DFT results

crystal & system & theory & remark & lower limit of the common logarithm of the W(110)-to-Si3N4 uptake-rate ratio at 150 °C & lower limit of the common logarithm of the W(110)-to-Si3N4 uptake-rate ratio at 250 °C & lower limit of the common logarithm of the W(110)-to-Si3N4 uptake-rate ratio at 350 °C & upper end of the range of log10(rate on W(110) / rate on Si3N4) for uptake at 150 °C & upper end of the range of log10(rate on W(110) / rate on Si3N4) for uptake at 250 °C & upper end of the range of log10(rate on W(110) / rate on Si3N4) for uptake at 350 °C \\
\hline
bare W(110) vs. amorphous Si3N4 (4.3 nm⁻² NH2, 4.3 nm⁻² NH) & initial uptake of HfCl4 after the inhibitor 1-hexene (100 Pa; a layer with a one-molecule gap in each cell wherever it stays), precursor pressure at the surface 10 Pa & transition-state theory on rev-vdW-DF2//r²SCAN+rVV10 (no better than guessing on published processes) & this method missed its lab check on sticking probabilities; first steps on ideal surfaces, not a film's selectivity; one patch of a glass that a learned potential made; the limits are for a further step that takes 1 s or no time; the slab has a lower form; this approach missed its lab check on selectivity; uptake on Si3N4 may be too high; uptake on W(110) is rough & -3.0 & -5.8 & -7.7 & -1.5 & -2.1 & -2.4 \\